{"formula": "Nb2IrRh", "sg": "P4/mmm", "case": "Ni substituting for Rh, 12.5% Ni", "xc": "r2SCAN+SOC", "density of states N(E) averaged over approximately E_F ± 0.4 eV [states/eV per atom]": 0.791}
{"formula": "BaIn4Ga3", "sg": "P4/mmm", "case": "Sr substituting for Ba, 1 in 4", "xc": "vdW-DF3-opt1", "density of states N(E) averaged over approximately E_F ± 0.4 eV [states/eV per atom]": 0.356}
{"formula": "AlNb4B", "sg": "P4/mcc, no. 124", "case": "neutral niobium monovacancy (V_Nb), 24-atom supercell", "xc": "HSE06", "density of states N(E) averaged over approximately E_F ± 0.4 eV [states/eV per atom]": 0.498}
{"formula": "In2Mg5Sr", "sg": "Immm, no. 71", "case": "germanium atom occupying an indium lattice site (Ge_In), 1 in every 6 substituted", "xc": "GGA-PBEsol", "density of states N(E) averaged over approximately E_F ± 0.4 eV [states/eV per atom]": 0.377}
{"formula": "PdAu2Cu2Zn2", "sg": "C2/m", "case": "Hg substituting for Zn, 1 in 8", "xc": "r²SCAN", "density of states N(E) averaged over approximately E_F ± 0.4 eV [states/eV per atom]": 0.292}
{"formula": "GaRu2Y5", "sg": "Fmmm, no. 69", "xc": "r2SCAN+rVV10", "density of states N(E) averaged over approximately E_F ± 0.4 eV [states/eV per atom]": 0.715}
{"formula": "Cu4CsS3", "sg": "P4/mmm, no. 123", "case": "cobalt atom occupying a copper lattice site (Co_Cu), 1 in every 16 substituted", "xc": "HSEsol", "density of states N(E) averaged over approximately E_F ± 0.4 eV [states/eV per atom]": 0.288, "spin polarization around the Fermi energy [%]": 23.61, "total magnetization of the cell [Bohr magnetons]": 0.992, "highest spin moment of any atom [Bohr magnetons]": 2.408}
{"formula": "FeNa6S4", "sg": "P6_3mc, no. 186", "case": "copper atom occupying an iron lattice site (Cu_Fe), 1 in every 4 substituted", "xc": "SOGGA", "density of states N(E) averaged over approximately E_F ± 0.4 eV [states/eV per atom]": 0.260, "spin polarization around the Fermi energy [%]": -87.86, "total magnetization of the cell [Bohr magnetons]": 13, "highest spin moment of any atom [Bohr magnetons]": 3.299}
{"formula": "alpha-AuTi", "xc": "r2SCAN+SOC", "density of states N(E) averaged over approximately E_F ± 0.4 eV [states/eV per atom]": 0.539}
{"formula": "ZnAuTi4C2", "sg": "P-6m2, no. 187", "case": "nitrogen atom occupying a carbon lattice site (N_C), 1 in every 8 substituted", "xc": "r2SCAN+SOC", "density of states N(E) averaged over approximately E_F ± 0.4 eV [states/eV per atom]": 0.608}
{"formula": "Au4CuSn3", "sg": "P-6m2", "case": "Cd substituting for Cu, 1 in 4", "xc": "optPBE-vdW", "density of states N(E) averaged over approximately E_F ± 0.4 eV [states/eV per atom]": 0.391}
{"formula": "Sc2HfTaC4", "sg": "P2/m", "xc": "GGA-PBEsol", "density of states N(E) averaged over approximately E_F ± 0.4 eV [states/eV per atom]": 0.312}